Calculated properties

Formula, Symmetry, Functional, Remark, Energy of mixing from Sb4Se3Te3 and Sb4Se3S3 in the P-1 structure [meV/atom]
Sb4Se3TeS2, "Cm, monoclinic", DFT (LDA), doubtful: it includes the strain energy of another functional's geometry, -13.42